First-principles data

Formula; System; Method; Remark; Harmonic normal-mode frequency [cm-1]
F-covered amorphous HfO2 (6.7 F nm⁻²); "band of the antisymmetric Hf-F stretch of F bonded to two Hf (mixed with the skeletal bend at Hf bonded to five F and O; one mode per cell), 1.2 nm² surface cell"; r2SCAN+rVV10; "such values missed their lab check in r2SCAN+rVV10; one small patch, and a learned potential made the glass"; 390